First-principles data

1. MoPt4Rh3 (I4/mmm): PBEsol formation energy -0.16 eV per atom
2. FePt4Zn (P4/mmm): PBEsol formation energy -0.28 eV per atom
3. Hg2InY2 (P4/mbm): LAK (remark: doubtful: it includes the strain energy of another functional's geometry) formation energy -0.28 eV per atom
4. BaMoSe3 (Pm-3m): HSE06 formation energy -0.86 eV per atom